Simulation summary

When BaAg2VS4 (I222) is calculated with DFT-r2SCAN, the local magnetic moment on V is 0.96 μ_B and the local magnetic moment on S is -0.03 μ_B. We ran DFT-r2SCAN on Cr3 W1 (Cmcm, No. 63) and found that its local magnetic moment on W is -0.70 μ_B. We ran DFT-r2SCAN on Fe1 Mn1 Sb1 (F$\bar{4}$3m, No. 216) and found that its local magnetic moment on Mn is 3.94 μ_B and its local magnetic moment on Fe is -2.06 μ_B. We ran r2SCAN+U on Ca1 Co1 F6 Ni1 (P4$_{2}$nm, No. 102) and found that its local magnetic moment on Ni is -1.75 μ_B and its local magnetic moment on Co is 2.65 μ_B. We ran r2SCAN+U on Ca1 Ni7 O12 (Im$\bar{3}$, No. 204) and found that its local magnetic moment on O is -0.13 μ_B. When Co1 Sc6 Sn2 (P$\bar{6}$2m, No. 189) is calculated with DFT-r2SCAN, the local magnetic moment on Co is 0.61 μ_B and the local magnetic moment on Sn is -0.05 μ_B. When Au1 Fe4 Ti1 (F$\bar{4}$3m, No. 216) is calculated with DFT-r2SCAN, the local magnetic moment on Ti is -1.20 μ_B, the local magnetic moment on Fe is 2.68 μ_B and the local magnetic moment on Au is 0.07 μ_B. We ran r2SCAN+rVV10 on Cl1 I3 U1 (C2/m, No. 12) and found that its local magnetic moment on U is 1.88 μ_B and its local magnetic moment on Cl is -0.05 μ_B.